Compound; Symmetry; Functional; Result
Cl6 Cr1 Cs2 Sn1; I4/mmm; HSE06; magnetic moment 0.40 μB per atom
Mo2 O11 Pa2; C2/m; r2SCAN; volume 19.5 Å³ per atom
Br1 Cl2 Sc2; C2/m; HSEsol; "calculated least direct gap 1.21 eV; density 3.15 g/cm³"
NaMn2Si2; I4/mmm; r2SCAN; "largest atomic moment 3.53 μB; magnetisation 0.00 T; size of the spin polarisation at Fermi level 0.0 %; lead of parallel spins over the best other order -130 meV per magnetic atom"
FeCrReO6; P-421m; r²SCAN+rVV10; "density 7.02 g/cm³; energy above competing phases 17 meV/atom; cohesive energy 5.70 eV/atom"
TbPd3Au4; P4222; r2SCAN; volume 17.4 Å³ per atom
KSeH; P21/m; G0W0 with the Bethe-Salpeter equation (from r²SCAN); "calculated optical gap by G0W0 and the Bethe-Salpeter equation 4.43 eV; energy of the lowest direct exciton by G0W0 and the Bethe-Salpeter equation 4.43 eV; calculated binding energy of the exciton that the optical gap counts 0.77 eV"
Al1 Ba1 Li1 Pd1; P4/nmm; PBE; magnetic moment 0.00 μB per atom
LaSF; P4/nmm; r²SCAN+rVV10; magnetic moment 0.00 μB per atom
Cs2KCrF6; Fm-3m; r2SCAN; magnetisation μ0M in r2SCAN 0.19 T
Li2WO4; R3; PBE; "density 3.41 g/cm³; energy above competing phases -39 meV/atom; cohesive energy 5.71 eV/atom"
Al4 Ce1 Rh1 Si2; P4/mmm; PBE; formation energy -0.61 eV per atom